Simulation summary

With PET-OMat-S (machine-learned potential), we obtain for Sn3SiO8 in R-3, no. 148 a C44 of 92.91 GPa, a ν (Hill average) of 0.281, a longitudinal sound velocity v_l (polycrystalline) of 7.322 km/s, an aggregate shear-wave velocity V_S of 4.043 km/s and an elastic-constant Debye temperature T_D of 613.7 K.

With PBEsol, we obtain for Cr4NiGaS8 in F-43m, no. 216 a C44 of 14.65 GPa, a highest spin magnetic moment among all atomic sites of 2.584 μB, a ν (Hill average) of 0.402, a longitudinal sound velocity v_l (polycrystalline) of 5.358 km/s, an aggregate shear-wave velocity V_S of 2.172 km/s and an elastic-constant Debye temperature T_D of 288.2 K.

With PET-OMAD-S+D3(BJ) (machine-learned potential), we obtain for CsKRb2Te2 in P-3m1, no. 164 a C44 of 9.33 GPa, a ν (Hill average) of 0.277, a longitudinal sound velocity v_l (polycrystalline) of 2.619 km/s, an aggregate shear-wave velocity V_S of 1.455 km/s and an elastic-constant Debye temperature T_D of 143.9 K.

Calculations on Ga2ZnGeO6 in R3 with SevenNet-0 (machine-learned potential) yield a C44 of 45.09 GPa, a ν (Hill average) of 0.346, a longitudinal sound velocity v_l (polycrystalline) of 6.646 km/s, an aggregate shear-wave velocity V_S of 3.227 km/s and an elastic-constant Debye temperature T_D of 498.1 K.

Calculations on Ge4SSe2Te in R3m, no. 160 with PET-MAD-S 1.6 (machine-learned potential) yield a C44 of 33.79 GPa, a ν (Hill average) of 0.215, a longitudinal sound velocity v_l (polycrystalline) of 3.426 km/s, an aggregate shear-wave velocity V_S of 2.065 km/s and an elastic-constant Debye temperature T_D of 235.2 K.

Calculations on stannite Cu2HgGeTe4 in I-42m, no. 121 with PBEsol yield a C44 of 29.59 GPa, a ν (Hill average) of 0.326, a longitudinal sound velocity v_l (polycrystalline) of 3.488 km/s, an aggregate shear-wave velocity V_S of 1.771 km/s and an elastic-constant Debye temperature T_D of 194.7 K.

Calculations on CdZnSi2P4 in I-4 with SevenNet-l3i5 (machine-learned potential) yield a C44 of 42.35 GPa, a ν (Hill average) of 0.312, a longitudinal sound velocity v_l (polycrystalline) of 5.753 km/s, an aggregate shear-wave velocity V_S of 3.005 km/s and an elastic-constant Debye temperature T_D of 365.6 K.

Calculations on Sc6O in P-31m with SevenNet-l3i5 (machine-learned potential) yield a C44 of 40.26 GPa, a ν (Hill average) of 0.363, a longitudinal sound velocity v_l (polycrystalline) of 7.589 km/s, an aggregate shear-wave velocity V_S of 3.524 km/s and an elastic-constant Debye temperature T_D of 433.2 K.